B2GP-PLYP-D3(BJ)//ωB97X-D3(BJ) run on the gas-phase dissociative electron attachment e⁻ + ZrH(vinyl)3 → Zr(vinyl)3 + H⁻ (remark: not checked against measurements) finished: Eth (thermochemical, 0 K) = 2.46 eV